Calculated properties

adsorbed SiHCl3 on iPr-amd-precovered (1.3 nm⁻²) Ni/Si-terminated NiSi(111), 1.54 nm² cell, iPr-amd: N,N'-diisopropylacetamidinate / rev-vdW-DF2 / longest Cl-Si bond length within the adsorbate 2.06 Å / Si-H bond length within the adsorbate 1.48 Å
Si2Cl6 adsorbed on Si-terminated NbSi2(10-12) precovered with 13.7 Si per nm², 1.53 nm² cell / rev-vdW-DF2 (remark: the layer has a lower arrangement that the search missed) / longest Cl-Si bond length within the adsorbate 2.06 Å / Si-Si bond length within the adsorbate 2.35 Å